Relaxed structures from a DFT study of these cases:
- bis(ethylcyclopentadienyl)ruthenium adsorbed on a full inhibitor layer of (dimethylamino)trimethylsilane (bound by SiMe3(NMe2) + H* → SiC3H9* + C2H7N; 2.8 per nm²) on hydroxylated wurtzite ZnO(0001), with 5.6 bridging OH per nm²
- the reaction O-H* + Ru(EtCp)2 → O-Ru(EtCp)* + EtCpH (Ru(EtCp)2 = bis(ethylcyclopentadienyl)ruthenium) at a full inhibitor layer of (dimethylamino)trimethylsilane (bound by SiMe3(NMe2) + H* → SiC3H9* + C2H7N; 2.8 per nm²) on hydroxylated wurtzite ZnO(0001), with 5.6 bridging OH per nm²
- the reaction Ru(EtCp)2 → Ru(EtCp)* + EtCp* (Ru(EtCp)2 = bis(ethylcyclopentadienyl)ruthenium) at a full inhibitor layer of (dimethylamino)trimethylsilane (bound by SiMe3(NMe2) + H* → SiC3H9* + C2H7N; 2.8 per nm²) on hydroxylated wurtzite ZnO(0001), with 5.6 bridging OH per nm²
- the reaction O-[C3H9Si]* + Ru(EtCp)2 → O-Ru(EtCp)* + [C3H9Si]EtCp (Ru(EtCp)2 = bis(ethylcyclopentadienyl)ruthenium) at a full inhibitor layer of (dimethylamino)trimethylsilane (bound by SiMe3(NMe2) + H* → SiC3H9* + C2H7N; 2.8 per nm²) on hydroxylated wurtzite ZnO(0001), with 5.6 bridging OH per nm²
- bis(ethylcyclopentadienyl)ruthenium adsorbed on a full inhibitor layer of (dimethylamino)trimethylsilane (bound by SiMe3(NMe2) + H* → SiC3H9* + C2H7N; 2.8 per nm²), less one molecule per cell, on hydroxylated wurtzite ZnO(0001), with 5.6 bridging OH per nm²
- the reaction O-H* + Ru(EtCp)2 → O-Ru(EtCp)* + EtCpH (Ru(EtCp)2 = bis(ethylcyclopentadienyl)ruthenium) at a full inhibitor layer of (dimethylamino)trimethylsilane (bound by SiMe3(NMe2) + H* → SiC3H9* + C2H7N; 2.8 per nm²), less one molecule per cell, on hydroxylated wurtzite ZnO(0001), with 5.6 bridging OH per nm²
- the reaction O-[C3H9Si]* + Ru(EtCp)2 → O-Ru(EtCp)* + [C3H9Si]EtCp (Ru(EtCp)2 = bis(ethylcyclopentadienyl)ruthenium) at a full inhibitor layer of (dimethylamino)trimethylsilane (bound by SiMe3(NMe2) + H* → SiC3H9* + C2H7N; 2.8 per nm²), less one molecule per cell, on hydroxylated wurtzite ZnO(0001), with 5.6 bridging OH per nm²

They can include metastable forms and reference structures, such as a clean host or a free molecule. Learned potentials proposed many of the starting structures, and made any amorphous part.

A slab (C23H58O72RuSi3Zn64), relaxed in r2SCAN+rVV10 with the first 72 atoms held:
221
Lattice="12.9027 0 0 -6.4513 11.174 0 0 0 32.5" pbc="T T F"
H -0.041 1.796 6
H 6.411 1.796 6
H -1.653 4.59 6
H 4.798 4.59 6
H -3.266 7.383 6
H 3.185 7.383 6
H -4.879 10.177 6
H 1.572 10.177 6
O -0.044 1.796 6.964
O 3.194 1.811 6.997
O 6.407 1.796 6.964
O 9.645 1.811 6.997
O -1.657 4.589 6.964
O 1.581 4.605 6.997
O 4.794 4.589 6.964
O 8.033 4.605 6.997
O -3.27 7.383 6.964
O -0.032 7.398 6.997
O 3.182 7.383 6.964
O 6.42 7.398 6.997
O -4.883 10.176 6.964
O -1.644 10.192 6.997
O 1.569 10.176 6.964
O 4.807 10.192 6.997
Zn 4.696 0.817 7.592
Zn 11.148 0.817 7.592
Zn 1.662 0.919 7.625
Zn 8.113 0.919 7.625
Zn 3.084 3.61 7.592
Zn 9.535 3.61 7.592
Zn 0.049 3.712 7.625
Zn 6.5 3.712 7.625
Zn 1.471 6.404 7.592
Zn 7.922 6.404 7.592
Zn -1.564 6.506 7.625
Zn 4.887 6.506 7.625
Zn -0.142 9.197 7.592
Zn 6.309 9.197 7.592
Zn -3.177 9.299 7.625
Zn 3.275 9.299 7.625
O 1.54 0.836 9.559
O 7.991 0.836 9.559
O 4.808 0.884 9.586
O 11.26 0.884 9.586
O -0.073 3.629 9.559
O 6.379 3.629 9.559
O 3.196 3.677 9.586
O 9.647 3.677 9.586
O -1.686 6.423 9.559
O 4.766 6.423 9.559
O 1.583 6.471 9.586
O 8.034 6.471 9.586
O -3.298 9.216 9.559
O 3.153 9.216 9.559
O -0.03 9.264 9.586
O 6.421 9.264 9.586
Zn 3.163 1.796 10.166
Zn 9.615 1.796 10.166
Zn 1.551 4.59 10.166
Zn 8.002 4.59 10.166
Zn -0.062 7.383 10.166
Zn 6.389 7.383 10.166
Zn -1.675 10.177 10.166
Zn 4.776 10.177 10.166
Zn -0.034 1.787 10.272
Zn 6.417 1.787 10.272
Zn -1.647 4.58 10.272
Zn 4.804 4.58 10.272
Zn -3.26 7.374 10.272
Zn 3.191 7.374 10.272
Zn -4.873 10.168 10.272
Zn 1.578 10.168 10.272
O 3.139 1.795 12.123
O 9.58 1.788 12.145
O 1.523 4.548 12.14
O 7.947 4.55 12.127
O -0.085 7.367 12.115
O 6.364 7.358 12.12
O -1.738 10.138 12.137
O -0.034 1.824 12.225
O 6.434 1.79 12.221
O -1.645 4.564 12.236
O 4.835 4.572 12.202
O -3.233 7.399 12.232
O 3.167 7.436 12.2
O 4.761 10.131 12.162
O 1.602 10.188 12.232
O -4.878 10.184 12.267
Zn 4.772 0.859 12.681
Zn 11.219 0.855 12.687
Zn 3.183 3.666 12.749
Zn 1.551 6.435 12.678
Zn 8.002 6.421 12.67
Zn -0.067 9.249 12.674
Zn 9.573 3.666 12.766
Zn 4.749 6.433 12.815
Zn 6.381 9.199 12.77
Zn 1.572 0.905 12.895
Zn 8.017 0.861 12.95
Zn -1.629 6.423 12.876
Zn 6.4 3.631 12.988
Zn -0.039 3.661 12.978
Zn -3.285 9.233 12.957
Zn 3.175 9.248 12.985
O 4.723 0.819 14.604
O 11.208 0.836 14.624
O 1.526 6.432 14.601
O 8.041 6.483 14.591
O -0.112 9.24 14.603
O 3.236 3.701 14.678
O 9.491 3.715 14.709
O 4.655 6.488 14.733
O 6.416 9.093 14.754
O 8.052 0.852 14.941
O 1.591 0.969 14.882
O -1.551 6.416 14.857
O 6.382 3.565 14.952
O -0.008 3.687 14.998
O 3.189 9.265 15.015
O -3.323 9.22 15.064
Zn 6.368 7.19 15.236
Zn 3.274 1.892 15.333
Zn 9.679 1.865 15.267
Zn 1.686 4.644 15.342
Zn 0.044 7.436 15.282
Zn -1.621 10.213 15.324
Zn 4.878 10.196 15.342
Zn -3.261 7.228 15.379
Zn -5.03 10.25 15.381
Zn 7.942 4.715 15.533
Zn 3.029 7.304 15.532
Zn 6.248 1.681 15.555
Zn -0.206 1.751 15.568
Zn -1.808 4.505 15.559
Zn 1.407 10.099 15.572
Zn 4.759 4.644 15.677
O 6.304 11.035 16.627
O 3.042 5.519 16.698
O 9.563 5.615 16.707
O 6.402 5.669 16.672
O -0.22 11.016 16.672
O 11.027 2.63 16.754
O 1.255 8.212 16.803
O 4.428 2.392 16.928
H 5.453 7.949 17.318
H 2.016 0.358 17.624
H 6.408 5.927 17.602
H -1.679 8.862 17.619
H -2.9 10.649 17.591
H 6.224 10.875 17.573
H -0.327 11.026 17.627
H 2.916 5.516 17.651
H 9.461 5.735 17.656
H -1.568 7.099 17.679
H 8.215 1.725 17.757
H 8.193 3.489 17.823
C 2.966 0.21 18.15
C -1.259 8.023 18.182
C 8.608 2.595 18.3
Si 10.488 2.564 18.296
H 1.758 3.164 18.337
Si 0.614 8.118 18.302
C 5.507 8.378 18.309
Si 3.867 1.855 18.355
H 7.673 8.912 18.546
H 10.671 0.091 18.589
H 0.895 5.667 18.583
H 1.645 10.351 18.801
H 5.4 4.573 18.929
H -1.824 4.942 18.874
H 3.387 8.251 18.976
C 6.675 8.878 18.963
C 11.001 0.976 19.138
C 2.569 3.017 19.06
H -3.72 10.939 19.122
H 12.089 0.922 19.245
C 1.125 6.546 19.192
H -1.725 8.027 19.171
C 4.404 8.53 19.194
H 6.078 1.079 19.26
H 8.198 2.547 19.313
C -1.697 3.955 19.327
H 2.976 4.002 19.299
H 7.954 5.251 19.422
H 2.189 6.515 19.446
C 1.096 9.596 19.373
H -0.621 3.8 19.458
C 5.202 1.601 19.651
C 5.764 5.05 19.828
H 0.215 10.082 19.801
H 2.125 2.614 19.976
H 10.572 0.909 20.143
H 5.562 2.544 20.066
C 7.122 5.416 20.089
H 0.566 6.441 20.127
Ru 5.875 7.208 20.114
H 1.735 9.303 20.211
H -2.144 3.977 20.325
C 6.295 9.357 20.262
C 4.887 9.124 20.397
H 4.806 1.009 20.482
H -2.995 6.19 20.529
H -3.789 7.761 20.482
H -5.629 11.117 20.909
C 4.987 5.411 20.971
H 3.926 5.258 21.094
C -3.39 6.995 21.15
H -4.717 9.652 21.187
C -5.726 10.073 21.235
H 4.289 9.375 21.259
C 7.194 6.013 21.389
H -2.552 7.418 21.706
C 5.866 6.004 21.927
C 8.427 6.489 22.091
H 8.828 5.666 22.696
C 6.666 10.046 22.67
H 8.147 7.275 22.798
H 5.722 10.586 22.763
H 5.583 6.384 22.897
H 6.496 9.019 23.001
H -5.521 10.514 23.347

A slab (C9H40O72Si3Zn64), relaxed in r2SCAN+rVV10 with the first 72 atoms held:
188
Lattice="12.9027 0 0 -6.4513 11.174 0 0 0 27.5" pbc="T T F"
H -0.041 1.796 6
H 6.411 1.796 6
H -1.653 4.59 6
H 4.798 4.59 6
H -3.266 7.383 6
H 3.185 7.383 6
H -4.879 10.177 6
H 1.572 10.177 6
O -0.044 1.796 6.964
O 3.194 1.811 6.997
O 6.407 1.796 6.964
O 9.645 1.811 6.997
O -1.657 4.589 6.964
O 1.581 4.605 6.997
O 4.794 4.589 6.964
O 8.033 4.605 6.997
O -3.27 7.383 6.964
O -0.032 7.398 6.997
O 3.182 7.383 6.964
O 6.42 7.398 6.997
O -4.883 10.176 6.964
O -1.644 10.192 6.997
O 1.569 10.176 6.964
O 4.807 10.192 6.997
Zn 4.696 0.817 7.592
Zn 11.148 0.817 7.592
Zn 1.662 0.919 7.625
Zn 8.113 0.919 7.625
Zn 3.084 3.61 7.592
Zn 9.535 3.61 7.592
Zn 0.049 3.712 7.625
Zn 6.5 3.712 7.625
Zn 1.471 6.404 7.592
Zn 7.922 6.404 7.592
Zn -1.564 6.506 7.625
Zn 4.887 6.506 7.625
Zn -0.142 9.197 7.592
Zn 6.309 9.197 7.592
Zn -3.177 9.299 7.625
Zn 3.275 9.299 7.625
O 1.54 0.836 9.559
O 7.991 0.836 9.559
O 4.808 0.884 9.586
O 11.26 0.884 9.586
O -0.073 3.629 9.559
O 6.379 3.629 9.559
O 3.196 3.677 9.586
O 9.647 3.677 9.586
O -1.686 6.423 9.559
O 4.766 6.423 9.559
O 1.583 6.471 9.586
O 8.034 6.471 9.586
O -3.298 9.216 9.559
O 3.153 9.216 9.559
O -0.03 9.264 9.586
O 6.421 9.264 9.586
Zn 3.163 1.796 10.166
Zn 9.615 1.796 10.166
Zn 1.551 4.59 10.166
Zn 8.002 4.59 10.166
Zn -0.062 7.383 10.166
Zn 6.389 7.383 10.166
Zn -1.675 10.177 10.166
Zn 4.776 10.177 10.166
Zn -0.034 1.787 10.272
Zn 6.417 1.787 10.272
Zn -1.647 4.58 10.272
Zn 4.804 4.58 10.272
Zn -3.26 7.374 10.272
Zn 3.191 7.374 10.272
Zn -4.873 10.168 10.272
Zn 1.578 10.168 10.272
O 3.114 1.765 12.123
O 9.581 1.765 12.125
O 7.949 4.549 12.133
O 1.487 4.562 12.131
O 6.352 7.348 12.121
O -0.111 7.358 12.124
O -1.722 10.15 12.128
O 4.733 10.139 12.127
O -0.019 1.816 12.23
O 6.437 1.804 12.231
O -1.636 4.607 12.237
O 4.823 4.586 12.23
O -3.246 7.399 12.231
O 3.207 7.385 12.235
O -4.858 10.19 12.228
O 1.599 10.176 12.227
Zn 4.765 0.86 12.675
Zn 11.229 0.85 12.676
Zn 9.605 3.648 12.681
Zn 3.144 3.651 12.663
Zn 1.532 6.445 12.681
Zn 7.999 6.437 12.677
Zn -0.074 9.239 12.681
Zn 6.386 9.231 12.677
Zn 8.024 0.85 12.939
Zn 4.802 6.434 12.937
Zn 1.558 0.859 12.96
Zn -0.064 3.649 12.974
Zn 6.397 3.64 12.973
Zn -1.663 6.456 12.962
Zn -3.279 9.243 12.962
Zn 3.179 9.234 12.957
O 11.219 0.83 14.6
O 4.744 0.877 14.601
O 9.581 3.633 14.611
O 3.099 3.654 14.584
O 7.979 6.416 14.601
O 1.496 6.452 14.613
O -0.101 9.242 14.605
O 6.369 9.209 14.6
O 8.059 0.848 14.931
O 4.829 6.43 14.937
O 1.571 0.871 14.957
O 6.397 3.632 15.009
O -0.074 3.657 15.007
O -1.646 6.476 14.968
O 3.198 9.226 14.976
O -3.261 9.262 14.971
Zn 3.218 1.849 15.298
Zn 9.704 1.819 15.293
Zn 1.589 4.635 15.306
Zn 8.061 4.617 15.317
Zn 6.468 7.408 15.317
Zn 0.001 7.452 15.347
Zn -1.612 10.24 15.307
Zn 4.86 10.199 15.313
Zn 6.28 1.686 15.544
Zn 3.062 7.273 15.481
Zn -0.206 1.692 15.595
Zn -1.832 4.52 15.554
Zn 4.609 4.479 15.562
Zn -3.431 7.299 15.57
Zn -5.041 10.085 15.573
Zn 1.411 10.084 15.559
O 2.969 5.439 16.643
O 9.435 5.408 16.683
O 7.816 8.184 16.695
O 6.22 10.982 16.684
O -0.24 11.07 16.653
O 10.96 2.525 16.794
O 4.409 2.645 16.795
O 1.268 8.281 16.78
H 2.898 5.401 17.599
H 9.321 5.363 17.636
H 7.697 8.129 17.647
H 6.078 10.929 17.633
H -0.348 11.049 17.607
H 8.153 1.621 17.808
H 1.52 3.306 17.837
H 1.651 1.543 17.887
H 8.125 3.384 17.865
H 3.966 9.014 17.952
H 4.018 7.262 18.13
C 8.542 2.494 18.347
Si 10.427 2.484 18.336
Si 3.874 2.585 18.335
C 1.994 2.47 18.364
Si 1.672 8.177 18.356
H 1.037 5.756 18.503
C 3.55 8.171 18.517
H 10.6 0.021 18.714
H 4.243 0.149 18.689
H 5.336 4.528 18.868
H -1.96 4.889 18.852
H 1.481 10.592 18.973
C 0.909 6.646 19.125
C 10.941 0.918 19.236
C 4.518 1.064 19.222
H -0.169 6.791 19.245
H 5.607 1.093 19.321
C -1.791 3.92 19.327
C 4.442 4.088 19.32
H -0.022 9.725 19.336
C 1.069 9.65 19.348
H 12.027 0.864 19.355
H 8.14 2.449 19.364
H 1.609 2.47 19.388
H -0.708 3.811 19.439
H 3.689 4.877 19.395
H 3.869 8.292 19.557
H 1.317 6.427 20.116
H 10.505 0.891 20.239
H 4.103 0.994 20.232
H 4.7 3.806 20.344
H -2.221 3.957 20.332
H 1.374 9.557 20.395

A slab (C23H58O72RuSi3Zn64), relaxed in r2SCAN+rVV10 with the first 72 atoms held:
221
Lattice="12.9027 0 0 -6.4513 11.174 0 0 0 32.5" pbc="T T F"
H -0.041 1.796 6
H 6.411 1.796 6
H -1.653 4.59 6
H 4.798 4.59 6
H -3.266 7.383 6
H 3.185 7.383 6
H -4.879 10.177 6
H 1.572 10.177 6
O -0.044 1.796 6.964
O 3.194 1.811 6.997
O 6.407 1.796 6.964
O 9.645 1.811 6.997
O -1.657 4.589 6.964
O 1.581 4.605 6.997
O 4.794 4.589 6.964
O 8.033 4.605 6.997
O -3.27 7.383 6.964
O -0.032 7.398 6.997
O 3.182 7.383 6.964
O 6.42 7.398 6.997
O -4.883 10.176 6.964
O -1.644 10.192 6.997
O 1.569 10.176 6.964
O 4.807 10.192 6.997
Zn 4.696 0.817 7.592
Zn 11.148 0.817 7.592
Zn 1.662 0.919 7.625
Zn 8.113 0.919 7.625
Zn 3.084 3.61 7.592
Zn 9.535 3.61 7.592
Zn 0.049 3.712 7.625
Zn 6.5 3.712 7.625
Zn 1.471 6.404 7.592
Zn 7.922 6.404 7.592
Zn -1.564 6.506 7.625
Zn 4.887 6.506 7.625
Zn -0.142 9.197 7.592
Zn 6.309 9.197 7.592
Zn -3.177 9.299 7.625
Zn 3.275 9.299 7.625
O 1.54 0.836 9.559
O 7.991 0.836 9.559
O 4.808 0.884 9.586
O 11.26 0.884 9.586
O -0.073 3.629 9.559
O 6.379 3.629 9.559
O 3.196 3.677 9.586
O 9.647 3.677 9.586
O -1.686 6.423 9.559
O 4.766 6.423 9.559
O 1.583 6.471 9.586
O 8.034 6.471 9.586
O -3.298 9.216 9.559
O 3.153 9.216 9.559
O -0.03 9.264 9.586
O 6.421 9.264 9.586
Zn 3.163 1.796 10.166
Zn 9.615 1.796 10.166
Zn 1.551 4.59 10.166
Zn 8.002 4.59 10.166
Zn -0.062 7.383 10.166
Zn 6.389 7.383 10.166
Zn -1.675 10.177 10.166
Zn 4.776 10.177 10.166
Zn -0.034 1.787 10.272
Zn 6.417 1.787 10.272
Zn -1.647 4.58 10.272
Zn 4.804 4.58 10.272
Zn -3.26 7.374 10.272
Zn 3.191 7.374 10.272
Zn -4.873 10.168 10.272
Zn 1.578 10.168 10.272
O 3.1 1.776 12.126
O 9.598 1.752 12.125
O 7.956 4.519 12.135
O 1.475 4.574 12.134
O 6.363 7.321 12.114
O -0.116 7.379 12.125
O 4.735 10.121 12.121
O -1.727 10.18 12.13
O -0.02 1.828 12.233
O 6.441 1.791 12.242
O -1.643 4.62 12.243
O 4.826 4.568 12.23
O -3.256 7.418 12.226
O 3.214 7.37 12.236
O -4.864 10.207 12.227
O 1.611 10.161 12.225
Zn 6.394 9.212 12.65
Zn 11.247 0.83 12.671
Zn 4.746 0.885 12.698
Zn 9.615 3.632 12.69
Zn 3.132 3.659 12.668
Zn 8.011 6.413 12.665
Zn 1.525 6.457 12.678
Zn -0.081 9.262 12.675
Zn 8.04 0.834 12.919
Zn 4.811 6.417 12.936
Zn -1.673 6.477 12.948
Zn 1.551 0.87 12.984
Zn 6.394 3.632 12.984
Zn -0.071 3.656 12.982
Zn 3.188 9.217 12.958
Zn -3.281 9.264 12.955
O 11.266 0.758 14.591
O 4.707 0.967 14.633
O 9.629 3.571 14.627
O 3.067 3.702 14.586
O 8.031 6.323 14.582
O 1.47 6.505 14.609
O 6.378 9.133 14.56
O -0.12 9.323 14.598
O 8.097 0.809 14.918
O 4.853 6.393 14.927
O 1.551 0.891 14.982
O 6.394 3.603 15.04
O -0.098 3.683 15.028
O -1.666 6.536 14.952
O 3.204 9.192 14.985
O -3.252 9.31 14.958
Zn 9.76 1.755 15.292
Zn 8.1 4.545 15.319
Zn 1.559 4.686 15.308
Zn 6.52 7.338 15.304
Zn -0.02 7.522 15.317
Zn 4.889 10.128 15.309
Zn -1.631 10.313 15.311
Zn 3.171 1.915 15.357
Zn 6.348 1.666 15.477
Zn -1.818 4.579 15.517
Zn 3.086 7.262 15.467
Zn -0.213 1.668 15.621
Zn 4.582 4.481 15.592
Zn -3.449 7.315 15.564
Zn -5.051 10.023 15.551
Zn 1.426 10.078 15.572
O 2.917 5.555 16.637
O 7.857 8.054 16.638
O 9.529 5.313 16.7
O 6.263 10.815 16.68
O -0.29 11.166 16.668
O 11.02 2.285 16.832
O 1.169 8.396 16.802
O 4.141 2.846 16.938
H 7.198 5.551 17.468
H 6.039 0.057 17.619
H 2.869 5.521 17.594
H 6.221 10.575 17.612
H 1.53 1.224 17.726
H 8.139 1.393 17.686
H 9.466 5.24 17.657
H 5.441 7.736 17.68
H -3.53 10.681 17.743
H 1.135 2.942 17.769
H 8.19 3.153 17.839
H 5.513 5.175 17.798
H 0.608 5.692 18.072
H -2.223 8.352 18.099
C 6.386 5.724 18.189
H -0.882 6.607 18.176
Si 10.429 2.124 18.339
C 1.7 2.15 18.281
C 8.549 2.218 18.281
Si 3.496 2.703 18.427
C 6.069 7.192 18.379
Si 1.117 8.089 18.4
H 4.082 10.819 18.447
C 0.118 6.51 18.612
H 3.447 7.148 18.641
Ru 7.878 8.376 18.579
C -3.641 10.006 18.58
C -2.949 8.789 18.772
H 4.644 0.545 19.004
H -1.93 4.444 19.018
C 10.819 0.46 19.118
H 3.35 8.825 19.148
C 2.815 7.87 19.153
H -0.647 9.729 19.207
H 0.985 10.415 19.19
H 11.884 0.355 19.343
H 1.243 2.038 19.269
H 8.116 2.133 19.282
H 2.448 4.836 19.293
C 0.403 9.51 19.399
C 4.537 1.53 19.457
C -1.809 3.458 19.471
C 3.341 4.242 19.51
H 4.207 4.904 19.531
H 5.54 1.955 19.569
H -0.739 3.326 19.647
C 6.718 5.269 19.577
H 0.001 6.194 19.652
C 6.186 7.506 19.742
C -4.567 10.162 19.68
H 7.019 4.258 19.819
H -2.446 6.309 19.815
H -5.234 10.996 19.828
C -3.431 8.167 19.992
H 10.267 0.33 20.054
H 2.738 7.551 20.198
H 5.674 8.329 20.226
H 10.588 3.465 20.441
H 4.124 1.381 20.459
H 3.207 3.879 20.535
C 6.577 6.274 20.461
H 0.507 9.312 20.47
C -2.907 6.911 20.599
C -4.366 9.077 20.575
H 9.171 6.319 20.999
H -1.056 7.793 21.318
H -4.915 8.911 21.489
C -1.883 7.193 21.7
C 6.684 6.185 21.948
H -1.476 6.26 22.095
H 7.068 5.199 22.224
H 4.6 5.692 22.297
H 7.407 6.919 22.323
H 4.943 7.416 22.394
H -2.341 7.743 22.525
C 5.334 6.426 22.632
H 5.427 6.353 23.717

A slab (C16H48O72RuSi3Zn64), relaxed in r2SCAN+rVV10 with the first 72 atoms held:
204
Lattice="12.9027 0 0 -6.4513 11.174 0 0 0 32.5" pbc="T T F"
H -0.041 1.796 6
H 6.411 1.796 6
H -1.653 4.59 6
H 4.798 4.59 6
H -3.266 7.383 6
H 3.185 7.383 6
H -4.879 10.177 6
H 1.572 10.177 6
O -0.044 1.796 6.964
O 3.194 1.811 6.997
O 6.407 1.796 6.964
O 9.645 1.811 6.997
O -1.657 4.589 6.964
O 1.581 4.605 6.997
O 4.794 4.589 6.964
O 8.033 4.605 6.997
O -3.27 7.383 6.964
O -0.032 7.398 6.997
O 3.182 7.383 6.964
O 6.42 7.398 6.997
O -4.883 10.176 6.964
O -1.644 10.192 6.997
O 1.569 10.176 6.964
O 4.807 10.192 6.997
Zn 4.696 0.817 7.592
Zn 11.148 0.817 7.592
Zn 1.662 0.919 7.625
Zn 8.113 0.919 7.625
Zn 3.084 3.61 7.592
Zn 9.535 3.61 7.592
Zn 0.049 3.712 7.625
Zn 6.5 3.712 7.625
Zn 1.471 6.404 7.592
Zn 7.922 6.404 7.592
Zn -1.564 6.506 7.625
Zn 4.887 6.506 7.625
Zn -0.142 9.197 7.592
Zn 6.309 9.197 7.592
Zn -3.177 9.299 7.625
Zn 3.275 9.299 7.625
O 1.54 0.836 9.559
O 7.991 0.836 9.559
O 4.808 0.884 9.586
O 11.26 0.884 9.586
O -0.073 3.629 9.559
O 6.379 3.629 9.559
O 3.196 3.677 9.586
O 9.647 3.677 9.586
O -1.686 6.423 9.559
O 4.766 6.423 9.559
O 1.583 6.471 9.586
O 8.034 6.471 9.586
O -3.298 9.216 9.559
O 3.153 9.216 9.559
O -0.03 9.264 9.586
O 6.421 9.264 9.586
Zn 3.163 1.796 10.166
Zn 9.615 1.796 10.166
Zn 1.551 4.59 10.166
Zn 8.002 4.59 10.166
Zn -0.062 7.383 10.166
Zn 6.389 7.383 10.166
Zn -1.675 10.177 10.166
Zn 4.776 10.177 10.166
Zn -0.034 1.787 10.272
Zn 6.417 1.787 10.272
Zn -1.647 4.58 10.272
Zn 4.804 4.58 10.272
Zn -3.26 7.374 10.272
Zn 3.191 7.374 10.272
Zn -4.873 10.168 10.272
Zn 1.578 10.168 10.272
O 3.11 1.764 12.125
O 9.576 1.767 12.128
O 1.492 4.561 12.134
O 7.962 4.568 12.14
O -0.107 7.364 12.119
O 6.364 7.35 12.125
O 4.745 10.126 12.134
O -1.728 10.151 12.129
O -0.021 1.816 12.232
O 6.438 1.803 12.231
O -1.632 4.603 12.237
O 4.822 4.559 12.22
O -3.243 7.398 12.231
O 3.189 7.395 12.224
O -4.863 10.195 12.233
O 1.601 10.185 12.229
Zn 11.225 0.844 12.669
Zn 4.765 0.864 12.673
Zn 3.14 3.644 12.677
Zn 9.609 3.648 12.692
Zn 1.525 6.445 12.682
Zn 8.008 6.448 12.718
Zn -0.072 9.245 12.67
Zn 6.396 9.227 12.717
Zn 4.786 6.423 12.857
Zn -1.654 6.457 12.947
Zn 1.556 0.863 12.964
Zn 8.019 0.853 12.956
Zn -0.059 3.648 12.975
Zn 6.416 3.642 12.965
Zn -3.288 9.24 12.959
Zn 3.177 9.24 12.96
O 11.21 0.807 14.589
O 4.733 0.877 14.6
O 3.095 3.649 14.605
O 9.593 3.634 14.626
O 1.487 6.457 14.613
O -0.104 9.251 14.593
O 8.005 6.471 14.656
O 6.414 9.18 14.651
O 4.769 6.381 14.828
O -1.613 6.475 14.944
O 1.568 0.898 14.97
O 8.039 0.854 14.955
O -0.062 3.662 15.01
O 6.436 3.658 14.984
O -3.282 9.244 14.972
O 3.194 9.216 14.979
Zn 9.699 1.806 15.297
Zn 3.226 1.856 15.316
Zn 1.593 4.648 15.328
Zn 8.088 4.647 15.336
Zn 6.375 7.339 15.278
Zn -1.619 10.236 15.283
Zn 4.868 10.177 15.319
Zn 3.072 7.265 15.446
Zn 0.012 7.469 15.354
Zn -1.805 4.524 15.537
Zn 4.641 4.482 15.501
Zn -0.233 1.697 15.601
Zn 6.254 1.706 15.579
Zn -3.355 7.298 15.589
Zn -5.033 10.144 15.606
Zn 1.394 10.094 15.574
O 2.974 5.48 16.635
O 9.511 5.421 16.682
O 6.187 11.001 16.673
O -0.287 11.064 16.669
O 10.984 2.457 16.774
O 4.553 2.627 16.764
O 1.194 8.337 16.81
O 6.91 7.601 17.145
H -3.056 10.974 17.426
H 2.918 5.506 17.593
H 9.359 5.486 17.629
H 6.122 10.795 17.61
H -0.387 11.025 17.624
H -1.783 8.623 17.817
H 3.971 9.188 17.799
Ru -4.732 8.566 17.94
H 8.24 1.832 18.002
H 4.102 7.445 17.954
H 8.353 3.589 18.077
H 5.256 5.235 18.075
H 1.949 3.677 18.199
C -3.3 10.232 18.173
H 2.048 1.928 18.287
Si 1.73 8.278 18.349
Si 10.594 2.474 18.357
Si 4.323 2.891 18.363
C 3.611 8.327 18.375
C -2.625 8.998 18.385
C 8.731 2.665 18.523
H 1.067 5.873 18.549
H -1.389 4.765 18.596
C 2.471 2.854 18.692
H 10.592 0.007 18.804
C 5.104 4.525 18.894
H 1.505 10.701 18.926
C -4.344 10.337 19.134
H -0.285 3.555 19.227
C -1.339 3.845 19.181
C 1.085 6.741 19.212
H -5.038 11.157 19.227
H 12.107 0.756 19.342
C 11.024 0.893 19.273
H 6.192 1.517 19.253
H 6.086 4.335 19.336
H -2.259 6.476 19.285
H 4.677 0.604 19.367
H 3.995 8.446 19.393
H 0.065 9.8 19.426
C 1.156 9.756 19.352
C 5.122 1.596 19.458
C -3.253 8.32 19.478
H 8.399 2.631 19.564
H 8.164 5.98 19.563
H 0.058 6.899 19.551
H 4.505 5.038 19.654
H 2.227 2.891 19.758
C -4.313 9.165 19.942
C -2.874 6.986 20.029
H 1.677 6.478 20.094
H -1.659 4.069 20.202
H 10.64 0.939 20.297
C 8.837 6.114 20.414
H 1.546 9.7 20.373
H 5.021 1.899 20.506
H -5.004 8.933 20.739
H 9.168 5.133 20.754
H -2.228 7.135 20.903
H 8.255 6.566 21.219
